{"compound": "Cs2IrPdO6", "space_group": "P-3m1", "system": "neutral palladium self-interstitial (Pd_i), cell size N_atoms = 30", "method": "mTASK", "remark": "not the ground state", "total spin magnetic moment of the cell [μ_B]": 8.995, "maximum local spin moment [μ_B]": 1.410}
{"compound": "Cr4Fe5", "space_group": "I4/mmm", "method": "PET-OMat-S (machine-learned potential)", "remark": "without LO-TO splitting", "maximum zone-center phonon frequency (no LO-TO splitting) [cm-1]": 315}
{"compound": "BaNiZnAs2", "space_group": "I-4m2", "method": "SevenNet-l3i5 (machine-learned potential)", "wavenumber of the lowest-lying optical phonon at the Brillouin zone centre (negative if imaginary) [cm-1]": -39.39}
{"compound": "Sr2PtNiO6", "space_group": "R-3", "method": "HSE06", "calculated min. direct gap [eV]": 0.896}